Within Boltzmann equation in the hybrid HSE06, monoclinic BaRh2Si9 in C2/c (remark: k-mesh untested) is found to have a κ_L,max/κ_L,min at 300 K (HSE06, BTE) of 1.85, a lowest directional lattice thermal conductivity at 300 K from the Boltzmann transport equation with HSE06 of 4.03 W/(m K) and an orientation-averaged phonon thermal conductivity at 300 K calculated with the HSE06 hybrid functional of 6.03 W/(m K).
hexagonal Ba3SrNb2O9 in P63/m was studied in Boltzmann equation in r²SCAN, where its average frequency-normalised phonon linewidth at 300 K (Boltzmann transport, r2SCAN) equals 9.62 %.